{"compound": "Ti₃Mo₂", "space_group": "R3̄m", "system": "(0001) biaxial strain, ε = +2%", "method": "r²SCAN", "calculated energy band gap [eV]": 0.0}